Calculated properties

C6H6CoN8O4 [C2/c, No. 15]
functional: r2SCAN+rVV10
spin splitting between the valence band edges: 0.65 eV
E_CBM(opposite spin) − E_CBM: 1.07 eV